## C₁₆H₁₆N₂O₂S (P1̄)
r2SCAN+rVV10 results
main component Vzz of the EFG tensor at S: 20.3 ×10²¹ V/m²
EFG asymmetry (S): 0.92
absolute value of the nuclear quadrupole coupling constant of sulfur: 34.0 MHz
highest ν_NQR(S): 19.2 MHz

## PuNBr (P4/nmm)
r2SCAN+rVV10 results
me* in the ab plane: 2.4 m0

## GaTiTaO₆ (P4₂nm)
r2SCAN shifted to the HSE06 gap results
n(0): 2.22
electronic dielectric constant: 4.91
index of refraction at 589 nm: 2.29
Δn (long-wavelength limit): 0.126
Δn at 589 nm: 0.133
Abbe's number: 24

## Au₄In₂Bi (C2/c)
r²SCAN results
gold 5d density of states at the Fermi energy per eV per gold atom: 0.086
indium 5s density of states at the Fermi energy per eV per indium atom: 0.12
indium 5p density of states at the Fermi energy per eV per indium atom: 0.34
bismuth 6s density of states at the Fermi energy per eV per bismuth atom: 0.025
bismuth 6p density of states at the Fermi energy per eV per bismuth atom: 0.72

## YScPdZn (F4̄3m)
r²SCAN results
ratio of absorption cross-section to particle volume for a small sphere suspended in water at wavelengths of 400 to 700 nm: 29 μm²/μm³
ratio of absorption cross-section to particle volume for a small sphere suspended in water at wavelengths of 700 to 1350 nm: 8.3 μm²/μm³

## Ir₃Si₇ (Im3̄m)
r²SCAN results
cohesive energy including spin-orbit coupling: 5.63 eV/atom

## RbMnSe₂ (I4̄m2)
r2SCAN+rVV10 results
total magnetic moment per atom: 1.00 μ_B/atom

## Hf2Ga3 (P4/m)
r²SCAN results
hafnium 5d density of states at the Fermi energy per eV per hafnium atom: 0.74
gallium 4s density of states at the Fermi energy per eV per gallium atom: 0.039
gallium 4p density of states at the Fermi energy per eV per gallium atom: 0.19

## Sc₈NiIn₃ (P6₃mc)
r²SCAN results
indium 5p occupation number per atom: 2.9
centroid of the occupied In 5p PDOS (EF = 0): -2.09 eV

## PtRhO4 (P2/m)
r²SCAN results
formation energy per atom: -0.78 eV/atom

## La₂Sc₃ (R3̄m)
r²SCAN results
ħω_p: 2.71 eV
r.m.s. Fermi speed: 2.85 ×10⁵ m/s
λ × ρ0: 20.8 ×10⁻¹⁶ Ω m²
min. plasma freq.: 1.78 eV
max. plasma freq.: 3.07 eV
resistivity scaling figure of merit ρλ for the best axis: 16.8 ×10⁻¹⁶ Ω m²

## SrCo₄B₄ (P4₂/n)
r²SCAN results
C16: 22.8 GPa

## IrAgZn₂ (P4/mmm)
r²SCAN results
spectral reflectance R(λ) at 450 nm: 46 %
spectral reflectance R(λ) at 550 nm: 52 %
spectral reflectance R(λ) at 633 nm: 54 %
spectral reflectance R(λ) at 650 nm: 55 %

## SrCaSn₂Br₈ (P2/m)
r2SCAN+rVV10 results
formation energy per atom: -1.55 eV/atom

## YCu₉Ga₂ (I4₁/amd)
r²SCAN results
yttrium 4d occupation number per atom: 2.1
centroid of the occupied Y 4d PDOS (EF = 0): -2.58 eV
copper 3d occupation number per atom: 9.7
centroid of the occupied Cu 3d PDOS (EF = 0): -3.25 eV
gallium 4s occupation number per atom: 1.4
centroid of the occupied Ga 4s PDOS (EF = 0): -7.20 eV

## Yb₂IrGe₂ (C2/m)
r²SCAN results
spectral reflectance R(λ) at 450 nm: 43 %
spectral reflectance R(λ) at 550 nm: 43 %
spectral reflectance R(λ) at 633 nm: 49 %
spectral reflectance R(λ) at 650 nm: 49 %

## PdPt₂Cu (R3̄m)
r²SCAN results
magnitude of the spin contribution to the palladium magnetic moment in the presence of SOC: 0.28 μB
total spin magnetic moment with spin-orbit coupling: 0.45 μB per formula unit

## Ti₂NbGe (P4/mmm)
r²SCAN results
interband ε2 at 3 eV: 17
interband ε2 at 5 eV: 13

## Cs₂PuBr₅Cl (I4mm)
r2SCAN+rVV10 results
atomic volume: 35.8 Å³ per atom

## LaHg₂ (P6/mmm)
r²SCAN results
total spin magnetic moment with spin-orbit coupling: 0.23 μB per formula unit

## Co₃Ni₂Ga₃ (Pm)
r²SCAN results
density of states at the Fermi level: 0.46 per eV per atom

## Rb3Mg2HgCl9 (P-3m1)
r2SCAN+rVV10 results
atomic volume: 26.0 Å³ per atom

## Nb₆PtAu (Pm3̄)
r²SCAN results
spectral reflectance R(λ) at 450 nm: 65 %
spectral reflectance R(λ) at 550 nm: 64 %
spectral reflectance R(λ) at 633 nm: 64 %
spectral reflectance R(λ) at 650 nm: 65 %

## YRh2Ir3 (P6/mmm)
r²SCAN results
CIE L*: 85
a*: -2
CIELAB b* (+ yellow, − blue): 5
C*ab: 5